Simulation summary

a free-standing (111) film of 5 cation layers cut from cubic P-43m ZrO2, at +3% biaxial strain, bare, held to its symmetry by r2SCAN+rVV10 (remark: not checked against measurements; keeps its phase only while its symmetry is held; the k-mesh can miss a band edge) => bulk-referenced electron affinity (positive polarization face) 2.88 eV, depth of the bulk conduction band minimum below the vacuum level of the negative polar face 2.80 eV
m-HfO2 (100) slab in vacuum (P21/c, 6 cation layers), at -3% biaxial strain, bare by one-shot HSE06 on r2SCAN+rVV10 orbitals and geometries (remark: not checked against measurements; the k-mesh can miss a band edge) => electron affinity (EA) based on the bulk conduction band edge, averaged over the top and bottom surfaces 2.47 eV
unsupported 6-cation-layer (001) slab cleaved from ferroelectric o-Hf0.5Zr0.5O2 (Pca21), polar axis c, Hf and Zr in alternate planes, at -1.5% biaxial strain, with 1 × (OH⁻ added on the positive face and H⁺ added on the negative face) per 26 Å² cell by one-shot HSE06 on r2SCAN+rVV10 orbitals and geometries (remark: not checked against measurements; sensitive to the arrangement of H; the k-mesh can miss a band edge) => bulk-referenced electron affinity (positive polarization face) 1.70 eV, depth of the bulk conduction band minimum below the vacuum level of the negative polar face 2.14 eV
free-standing (110)-oriented anatase TiO2 film (I41/amd, 8 cation layers thick), bare by HSE06 on r2SCAN+rVV10 geometries (remark: not checked against measurements; the k-mesh can miss a band edge) => electron affinity (EA) based on the bulk conduction band edge, averaged over the top and bottom surfaces 4.24 eV
free-standing (110) film of 10 cation layers cut from zinc blende (F-43m) AlN, indexed on a 4.4 × 4.4 × 4.4 Å cell, 2×2 cell, with 5 H2O taken up on each face per 54 Å² cell by one-shot HSE06 on r2SCAN+rVV10 orbitals and geometries (remark: not checked against measurements; sensitive to the arrangement of H; the k-mesh can miss a band edge) => electron affinity (EA) based on the bulk conduction band edge, averaged over the top and bottom surfaces 2.73 eV
free-standing rock-salt (Fm-3m) MgO(210) slab with 19 cation layers, bare by r2SCAN+rVV10 (remark: not checked against measurements; the k-mesh can miss a band edge) => electron affinity (EA) based on the bulk conduction band edge, averaged over the top and bottom surfaces -0.11 eV
a free-standing (0001) film of 8 cation layers cut from α (corundum, R-3c) Al2O3, indexed on a 4.8 × 4.8 × 13.0 Å cell, with 1 NH3 taken up on each face per 20 Å² cell by r2SCAN+rVV10 (remark: not checked against measurements; the lowest empty level may be a vacuum state; sensitive to the arrangement of H; the k-mesh can miss a band edge) => depth of the conduction band minimum below the vacuum level, averaged over both faces 0.49 eV, computed E_g (counting any surface states) 2.3 eV
a free-standing (100) film of 6 cation layers cut from rutile (P42/mnm) SnO2, in-plane lattice relaxed, with areas as cut, bare by r2SCAN+rVV10 (remark: not checked against measurements; the k-mesh can miss a band edge) => electron affinity (EA) based on the bulk conduction band edge, averaged over the top and bottom surfaces 6.70 eV